1. Ti3Te (space group Pm-3n): PET-OMAD-S (machine-learned potential) longitudinal sound speed in the polycrystalline material 5.129 km s⁻¹, transverse acoustic velocity v_T in polycrystalline form 2.574 km s⁻¹, θ_D from the mean sound velocity 334.8 K